Computed values

NaBr(100)/RbDyO₂(10-11) heterojunction, lattice match 3 | r2SCAN+rVV10 with HSE06 band edges (remark: 4f levels left out) | VBO (film − the substrate): -1.12 eV | CBO (film − the substrate): -0.820 eV
Cu₃TaS₄(100)/Ag₂O₃(010) heterojunction | r2SCAN+rVV10 with HSE06 band edges | VBO (film − the substrate): 0.522 eV | CBO (film − the substrate): 1.67 eV
Ba₄As₂O(001)/NaNO₃(10-14) heterojunction | r2SCAN+rVV10 with HSE06 band edges | VBO (film − the substrate): 4.09 eV | CBO (film − the substrate): 0.0948 eV
Pnma Sr2Sn(001) on Fm-3m Xe(100) | r2SCAN+rVV10 with HSE06 band edges | VBO (film − the substrate): 5.80 eV | CBO (film − the substrate): -0.640 eV